Simulation summary

* Li$_5$Ce$_5$Si$_4$N$_{12}$ (#117): r²SCAN fully spin-polarised energy range at the top of the valence band 2.42 eV, E$_{CBM}$(opposite spin) − E$_{CBM}$ 0.24 eV
* Sc$_3$Sb$_2$S (#164): r²SCAN theoretical E$_g$ (with SOC) 0.00 eV
* Mg$_3$Rh$_2$Ga$_3$ (#63): r²SCAN average Bader volume of Mg 6.2 Å3, average Bader volume of Rh 26.0 Å3, average Bader volume of Ga 20.4 Å3
* YRu$_2$GeP (#107): r²SCAN enthalpy of formation -0.97 eV/atom
* Rb$_2$NpI$_4$Br$_2$ (#12): r²SCAN+rVV10 electron effective mass 5.20 mₑ
* C13H12ClNO (P21): r²SCAN+rVV10 cell volume per atom 9.4 Å3/atom
* Au3Sn2Ge2 (C2/m): r²SCAN electric field gradient V$_{zz}$ at Sn 13.7 ×10²¹ V/m², EFG asymmetry (Sn) 0.31, electric field gradient V$_{zz}$ at Ge 10.4 ×10²¹ V/m², EFG asymmetry (Ge) 0.66, Ge NQCC (absolute value) 49.2 MHz, highest Ge NQR frequency 7.90 MHz
* AcMg$_2$TaN$_4$ (#31): HSE theoretical smallest valence-to-conduction band separation at the same k-point 3.25 eV, theoretical E$_g$ (with SOC) 2.91 eV, theoretical direct band gap with SOC 3.13 eV
* O-Ti$_2$NbAl: r²SCAN theoretical E$_{gap}$ 0.00 eV
* DyI2Cl (C2/m): r²SCAN+rVV10 cell volume per atom 39.7 Å3/atom
* LaMgAg$_4$Al$_2$ (#166): r²SCAN cell volume per atom 20.0 Å3/atom
* ZnTiF$_6$ (#148): r²SCAN bulk/shear modulus ratio 0.70, longitudinal elastic wave velocity (v$_l$) 4.01 km s⁻¹, shear sound velocity 2.81 km s⁻¹, average speed of sound 3.05 km s⁻¹, Debye temperature 388 K, κ$_{min}$ 0.97 W m⁻¹ K⁻¹